1. KCd2F5 in Immm, Br substituting for F (3-fold site), 1 in 20: HSE06 hybrid DFT energy of substitution 2.8 eV
2. L12 NbRu3, La incorporated on the Nb sublattice, 1 in 8: r2SCAN meta-GGA (remark: doubtful) energy of substitution 2.2 eV
3. La2Cu4Ge3As in P4mm, Zn incorporated on the Ge sublattice (site 1 of 3), 1 in 9: r²SCAN+SOC (remark: doubtful: it includes the strain energy of another functional's geometry) energy of substitution 0.7 eV
4. Pt6Ga8Ge in R-3, Ni incorporated on the Pt sublattice, 1 in 12: DFT (PBEsol) energy of substitution 0.6 eV